SiO₂(101) (α-cristobalite, 4.9 single silanols/nm²), reaction O-InMe2* + MeOH → O-InMe(OMe)* + CH4 (co-reactant's ligand exchange; following O-H* + InMe3 → O-InMe2* + CH4; the grafted In is bonded to one O and one OH of the surface), cell area 1.63 nm² by transition-state theory on HSE06-D3(BJ)//r²SCAN+rVV10 with a CCSD(T) cluster correction (remark: r2SCAN+rVV10 missed its lab check on barriers) → log10 of the rate constant of crossing the barrier in s⁻¹ (from the adsorbed state, 100 °C) -4.2, log10 of the rate constant of crossing the barrier in s⁻¹ (from the adsorbed state, 200 °C) -0.7, log10 of the rate constant of crossing the barrier in s⁻¹ (from the adsorbed state, 300 °C) 1.5, log10 of the rate constant of crossing the barrier in s⁻¹ (from the adsorbed state, 400 °C) 3.1